* Ta2Nb5 [I4/mmm], (1 1 0) slab, 9.3 Å thick: r2SCAN meta-GGA electron work function 4.68 eV
* ordered In0.125Ga0.625Al0.25As [R3m], Si_Al defect (site 1 of 2), site fraction 1/6: HSE06 hybrid DFT calculated largest spacing between adjacent energy levels near the Fermi level 0.927 eV, calculated electronic gap between occupied and empty levels 0.000 eV
* CoCu5 [Pm]: r2SCAN meta-GGA electronic DOS in a window of about ±0.4 eV centered on the Fermi energy 0.478 states/eV per atom, spin polarization around the Fermi energy -35.51 %, isotropic shear modulus μ (Hill approximation) 54.09 GPa, VRH Young's modulus 146.2 GPa, maximum spin magnetic moment on a single atom 1.886 μ_B, ν (Hill average) 0.351
* CsB3H3 [Fm-3m], Cs_i (q = 0) defect, pure-element reservoirs, 28-atom supercell: r2SCAN meta-GGA formation enthalpy 4.13 eV
* Ba2GaSnAs [P2_1/m], (0 1 0) slab, 4.6 Å thick: r2SCAN+SOC (remark: doubtful: it includes the strain energy of another functional's geometry) surface energy per unit area 0.57 J/m²
* CoNiCu2 [R3m], (11-20) slab, 6.2 Å thick: r2SCAN meta-GGA surface energy per unit area 2.15 J/m²
* clinopyroxene MgGeO3 [C2/c], P substituting for O (site 2 of 3), 1 in 24: r2SCAN meta-GGA ΔE_sub 6.83 eV
* HfZrSSe3 [Cm]: r2SCAN+D3(BJ) orientationally averaged effective hole mass (harmonic average) 0.301 m_e
* stibnite antimony trisulfide, vanadium-on-Sb substitution (3-fold site), site fraction 1/16: DD-RSH-CAM calculated largest spacing between adjacent energy levels near the Fermi level 1.622 eV, calculated electronic gap between occupied and empty levels 1.622 eV, total magnetization of the cell 2 μ_B, maximum spin magnetic moment on a single atom 1.912 μ_B; vs expt.: undoped Sb2S3 (Pnma): band gap = 1.7 eV (0 K)
* K2NaNbSe4 [I-42m], (1 0 0) slab, 15.9 Å thick: TASK (remark: doubtful: the cells may differ in a second way, such as a distortion that only some of them made, so their differences needn't come from the stated change) electron affinity (EA) 3.49 eV
* CsCl-type LuCd [Pm-3m], (110) surface, 15.3 Å film: HSE06 hybrid DFT (remark: doubtful: it includes the strain energy of another functional's geometry) surface energy per unit area 1.14 J/m²
* Ca2Ir4Ga3Al [P-4m2], Zn substituting for Ga (4-fold site), 1 in 12: r2SCAN meta-GGA ΔE_sub 0.73 eV